Within rev-vdW-DF2, Ru(0001) with adsorbed NbCl5 and no other surface species or termination layer (molecularly adsorbed at 0.99 per nm²) is found to have a shortest Nb(adsorbate)-Ru(surface) bond length of 2.48 Å.